Ag2NiSn in #225 by LDA -> density of states within about 0.2 eV of the Fermi level 0.465 states/eV per atom, mean Fermi velocity 7.005 10⁵ m/s
NiZr in Pm-3m by RPBE -> density of states within about 0.2 eV of the Fermi level 1.126 states/eV per atom, mean Fermi velocity 4.416 10⁵ m/s